First-principles data

TiZrAs2 [P-6m2], P-6m2 atomic arrangement with 9% mixed pairs | LAK (remark: doubtful: it includes the strain energy of another functional's geometry) | total energy minus that of the P-6m2 configuration in which 27% of pairs are unlike 4.154 meV atom⁻¹